First-principles data

At the MACE-MPA-0 (machine-learned potential) level, Ir4Ni (space group Immm) (remark: without LO-TO splitting) shows a highest zone-center phonon frequency of 189 cm⁻¹.
According to OFR2, Ta4Ge3P (space group C2, no. 5) has a volume of 17.0 Å³ per atom.
According to r2SCAN+SOC, BaCuSn3 (space group I4mm, no. 107) (biaxial ε_∥ = +1%, (100) plane) has a density of states within about 0.2 eV of the Fermi level of 0.239 states/eV per atom.
At the MACE-MPA-0 (machine-learned potential) level, Mn2FeGe (space group F-43m) shows a lowest optical phonon at the zone centre (negative if imaginary) of 182.5 cm⁻¹.